Calculated properties

| compound | space group | theory | volume [Å³/atom] |
|---|---|---|---|
| FeMo₂O₈Rb | P3̄, No. 147 | r2SCAN | 17.1 |